DFT results

| Crystal | Case | Theory | Result |
|---|---|---|---|
| antiperovskite Na$_{3}$HTe | start: r²SCAN, carriers: holes | G0W0 from r²SCAN | G0W0 hole effective mass along the lightest direction 0.93 m0; m$_{h}$* (G0W0, heaviest direction) 0.93 m0; m*$_{DOS}$ (holes, G0W0) 2.42 m0; assured G0W0 hole DOS effective mass 2.05 m0; G0W0 Fermi surface complexity factor for holes 4.2; assured hole complexity factor (G0W0) 3.3 |
| chalcopyrite zinc germanium arsenide | start: r²SCAN, carriers: holes | G0W0 from r²SCAN | G0W0 hole effective mass along the lightest direction 0.28 m0; m$_{h}$* (G0W0, heaviest direction) 0.37 m0; assured G0W0 hole DOS effective mass 0.33 m0; G0W0 Fermi surface complexity factor for holes 1.0; assured hole complexity factor (G0W0) 1.0 |